Simulation summary

When a neutral vacancy on the zinc sublattice (next to 3 Se and 1 Te) in Zn₃Se₂Te [C222, orthorhombic] (24-atom host supercell, chemical potentials taken from the elemental phases) is calculated with r2SCAN meta-GGA, the formation enthalpy is 3.14 eV. We ran TM on a neutral vacancy on the iridium sublattice in UIrGa₅ [P4/mmm, tetragonal] (28-atom host supercell, chemical potentials taken from the elemental phases) (remark: doubtful: it includes the strain energy of another functional's geometry) and found that its formation enthalpy is 2.83 eV. When a neutral antimony-on-gallium antisite defect in GaGe₂Sb [I4̄2d, tetragonal] (32-atom host supercell, chemical potentials taken from the elemental phases) is calculated with HSE06 hybrid DFT (remark: doubtful: it includes the strain energy of another functional's geometry), the formation enthalpy is 1.88 eV. When a neutral vacancy on the tellurium sublattice (site 3 of 3) in Pd₃AuTe₈ [C2/m, monoclinic] (36-atom host supercell, chemical potentials taken from the elemental phases) is calculated with SevenNet-l3i5 (machine-learned potential), the formation enthalpy is 0.79 eV. When a neutral Cu-on-Tl antisite in CuTl2PbN6O12 [Fmmm] (44-atom cell, from the pure elements) is calculated with TM (remark: doubtful: it includes the strain energy of another functional's geometry), the formation enthalpy is 2.38 eV. When a neutral germanium-on-gallium antisite defect in Ca₅GaGe₂ [I4/mcm, tetragonal] (32-atom host supercell, chemical potentials taken from the elemental phases) is calculated with GGA-PBEsol, the formation enthalpy is -0.81 eV. We ran DFT-LDA on a neutral vacancy on the yttrium sublattice (site 1 of 2) in Y₃Ag₂Si₄ [C2/m, monoclinic] (27-atom host supercell, chemical potentials taken from the elemental phases) (remark: doubtful: it includes the strain energy of another functional's geometry) and found that its formation enthalpy is 4.20 eV. We ran vdW-DF2 on a neutral vacancy on the lanthanum sublattice in SrLa₂Ag₂Al₇ [C2/m, monoclinic] (36-atom host supercell, chemical potentials taken from the elemental phases) (remark: doubtful: it includes the strain energy of another functional's geometry) and found that its formation enthalpy is 1.56 eV. We ran r2SCAN meta-GGA on a neutral aluminum self-interstitial in In₅AlAs₆ [P1̄, triclinic] (36-atom host supercell, chemical potentials taken from the elemental phases) and found that its formation enthalpy is -0.54 eV. We ran TM on a neutral vacancy on the copper sublattice (4-fold site) in covellite CuS (36-site supercell, μ_S at the S-rich limit) (remark: doubtful: it includes the strain energy of another functional's geometry) and found that its formation enthalpy is 0.25 eV. When a neutral oxygen interstitial in AuSnSb₂ [I4̄2d, tetragonal] (32-atom host supercell, chemical potentials taken from the elemental phases) is calculated with GGA-PBEsol, the formation enthalpy is -1.35 eV. We ran vdW-DF-C09 on a neutral vacancy on the tin sublattice (site 2 of 2) in Zr₂Sn₃Se₁₀ [C2/m, monoclinic] (30-atom host supercell, chemical potentials taken from the elemental phases) (remark: doubtful: it includes the strain energy of another functional's geometry) and found that its formation enthalpy is 3.04 eV. When a neutral vacancy on the tantalum sublattice (site 3 of 5) in Ta₅Nb₃C₂N₂ [P3m1, trigonal] (48-atom host supercell, chemical potentials taken from the elemental phases) is calculated with HSE06 hybrid DFT (remark: doubtful: it includes the strain energy of another functional's geometry), the formation enthalpy is 3.14 eV. We ran r2SCAN meta-GGA on a neutral tantalum-on-arsenic antisite defect (5-fold site) in TaAs₂ [C2/m, monoclinic] (36-site supercell, μ_As at the As-rich limit) and found that its formation enthalpy is 4.83 eV. When a neutral tellurium self-interstitial in CdHg₂SeTe₂ [Imm2, orthorhombic] (30-atom host supercell, chemical potentials taken from the elemental phases) is calculated with PET-MAD-S 1.6 (machine-learned potential), the formation enthalpy is 1.20 eV. We ran optB88-vdW on a neutral yttrium-on-tin antisite defect in La₂YSn [P4/mmm, tetragonal] (32-atom host supercell, chemical potentials taken from the elemental phases) (remark: doubtful: it includes the strain energy of another functional's geometry) and found that its formation enthalpy is 2.44 eV.